Calculated properties

| compound | space group | system | functional | remark | result |
|---|---|---|---|---|---|
| Pt₃TeSSe₄ | P3m1 | Fe_{Te}, substituted fraction x = 1/4 | HSE06+D3(BJ) | - | density of states N(E) averaged over approximately E_F ± 0.4 eV 0.154 states/eV per atom; spin polarisation near the Fermi level 26.04 %; net spin magnetic moment per cell 2.537 μ_B; highest spin moment of any atom 3.425 μ_B |
| KSO₄ | P-1 | F_{O} (site 4 of 4), substituted fraction x = 1/16 | DFT (LDA) | - | net spin magnetic moment per cell 1 μ_B; highest spin moment of any atom 0.383 μ_B |
| MoZrTi₂Te₈ | P2/m | two-dimensional crystal, 2L | r2SCAN+rVV10 | not the ground state | nearest-neighbor distance averaged over all atoms 2.781 angstrom; thickness between the outermost atoms 10.30 angstrom; average interlayer spacing 6.774 angstrom |
| CdAt₂ | R-3m | two-dimensional crystal, 4L | r2SCAN+D3(BJ) | - | ionization potential 6.00 eV |
| Ni₄Fe₃Mn₃ | P4/mmm | - | hybrid DFT (HSE06) | - | magnetic moment per atom 2.22 μ_B/atom |
| Au₄Nb | - | thin film exposing the (0001) face, thickness ≈ 12 Å, indexed as {111} in the underlying cubic cell, Hg substituted for the outermost Au | WC | - | calculated E_g 0.00 eV |
| W2Si3Ge | Amm2 | - | RPA@r2SCAN | doubtful: the cell and its end members may not have kept one structure | mixing energy relative to WSi₂ and WGe₂ in the Cmcm structure 18.16 meV atom⁻¹ |
| Ga₃ZnCo₄(11-20) surface | R-3m | t_film = 8.0 Å | HISS | doubtful: it includes the strain energy of another functional's geometry | γ_surf 2.25 J/m^2 |